Computed values

At the LDA level, MoCo₂B₄ (Immm, No. 71) shows a calculated VBM–CBM gap of 0.00 eV.
At the HSE06 level, LaScAl₂O₆ (P3̄m1, No. 164) shows a formation energy from the elements of -3.27 eV/atom.
According to B3LYP, TiSnPtSe6 (P312) has a calculated VBM–CBM gap of 1.21 eV.
According to r2SCAN+rVV10, NbCoSe₂ (P4̄m2, No. 115) has an electronic density of states near the Fermi level (within about 0.2 eV) of 0.517 states/eV per atom, an average v_F of 2.430 10⁵ m/s, a spin polarisation of the electronic states near the Fermi level of 33.61 %, a maximum site-projected spin moment of 1.354 Bohr magnetons and a μ_orb of the most magnetic element of 0.044 Bohr magnetons.
At the rSCAN level, BeCu₂SiSe₄ (Pmm2, No. 25) (remark: doubtful: it includes the strain energy of another functional's geometry) shows a ΔE vs. I4̄2m order of 36.42 meV per atom.
At the r2SCAN-L level, Ca₄TiRuO₈ (Cmmm, No. 65) shows a calculated VBM–CBM gap of 0.00 eV.
At the PBEsol level, B19 WIr (Pmma, No. 51) (applied [001]–[100] shear of +1.12%) shows a calculated VBM–CBM gap of 0.00 eV.
At the SevenNet-0 (machine-learned potential) level, ordered Mg₀.₂Hg₀.₈Se₀.₄Te₀.₆ (C2/m, No. 12) (remark: without LO-TO splitting) shows a top zone-centre optical mode of 184 cm-1.
At the HSE06 level, W₃GaC₂ (P6₃/mmc, No. 194) shows an electronic density of states near the Fermi level (within about 0.4 eV) of 0.491 states/eV per atom.
According to HSE06, VPd₅As (P4/mmm, No. 123) (remark: doubtful: the cell isn't fully relaxed) has a calculated VBM–CBM gap of 0.00 eV.
At the WC level, RuCuP (F-43m) shows an electronic density of states near the Fermi level (within about 0.2 eV) of 0.496 states/eV per atom and an average v_F of 6.084 10⁵ m/s.
According to PBEsol, ordered CsSrP₀.₅As₀.₅ (P4mm, No. 99) has an elastic-constant Debye temperature T_D of 146.1 K.
According to HSEsol, CuAgGa₄As₂Te₄ (C222, No. 21) (pressurized to 8 GPa) has a calculated VBM–CBM gap of 1.20 eV.
At the PET-MAD-S 1.6 (machine-learned potential) level, ordered Cs₁.₅Rb₀.₅KAs (P3m1, No. 156) (remark: without LO-TO splitting) shows a top zone-centre optical mode of 122 cm-1.
At the r2SCAN level, Ti₅Pt₃ (P4/mmm, No. 123) shows an electronic density of states near the Fermi level (within about 0.2 eV) of 0.903 states/eV per atom.
At the r2SCAN+rVV10 level, CoSc₂O (R3̄m, No. 166) (-1% [0001] uniaxial strain) shows a calculated VBM–CBM gap of 0.00 eV.
According to HSE06, Sr₂Bi₂O₂Se₃ (C2/m, No. 12) (+3% equibiaxial strain in (001)) has a calculated VBM–CBM gap of 1.68 eV.
According to PBEsol+DMFT, MoIr₃Si₅ (P3m1, No. 156) has a calculated VBM–CBM gap of 0.00 eV.
According to r2SCAN+rVV10, C₂H₈MgN₂O₄S₂ (P2₁/c, No. 14) (pressurized to 8 GPa) has an average volume per atom of 9.0 Å³/atom.
At the PBEsol level, Co3P (I-4) (on the lattice of Mn3P) shows an electronic density of states near the Fermi level (within about 0.4 eV) of 1.126 states/eV per atom, a spin polarisation of the electronic states near the Fermi level of -49.80 % and a maximum site-projected spin moment of 1.371 Bohr magnetons.
According to r2SCAN, Sr2Nb2O7 (Cmc21) (-1.6% uniaxial strain along [001]) has a distance from O to its farthest first-shell neighbor of 2.217 angstrom and a mean transverse strain ε_trans of 0.447 %.
According to r2SCAN, Ca₂NF (Fd3̄m, No. 227) has a calculated VBM–CBM gap of 2.24 eV.
According to r2SCAN, La₉Mn₂Sn₃ (P3̄m1, No. 164) has an electronic density of states near the Fermi level (within about 0.4 eV) of 0.637 states/eV per atom.
According to HSE06, SrGe₂I₆ (C2/m, No. 12) (+1% equibiaxial strain in (001)) has a calculated VBM–CBM gap of 2.92 eV.
At the HSE06 level, RaSr₂RhO₅ (Immm, No. 71) shows a calculated VBM–CBM gap of 0.00 eV.
According to PBEsol, Ti₂GaN MAX phase has an electronic density of states near the Fermi level (within about 0.2 eV) of 0.409 states/eV per atom.
According to PET-OMat-S (machine-learned potential), V6MnCo (Cmmm) (+0.75% biaxial strain in the (010) plane) has an average volume per atom of 12.6 Å³/atom.
According to PBEsol, SrMnF6 (P312) has an average volume per atom of 15.2 Å³/atom.
At the r2SCAN+D3(BJ) level, ZrSn₂S₄Se₂ (Cm, No. 8) (+0.8% [010] uniaxial strain) (remark: doubtful) shows a hole effective mass (harmonic mean over directions) of 0.459 mₑ.
According to AM05, A15 Nb₃Te has a formation energy from the elements of -0.25 eV/atom.
At the BEEF-vdW level, Cd2GeO4 (I4/mmm) shows an elastic stiffness c13 of 121.2 GPa, an elastic stiffness c33 of 236.1 GPa, an elastic stiffness c44 of 61.47 GPa, a 50th-percentile optical transition energy of 6.446 eV, a Hill-averaged Poisson ratio of 0.316 and a polycrystalline P-wave velocity of 5.615 km/s.
At the HSE06 level, K₂Li₂HfSe₄ (C2/m, No. 12) shows a calculated minimum direct energy gap of 1.901 eV, a G_H of 20.45 GPa, an E_VRH of 50.86 GPa, a Hill-averaged Poisson ratio of 0.243, a polycrystalline P-wave velocity of 3.684 km/s and an isotropic aggregate V_S of 2.145 km/s.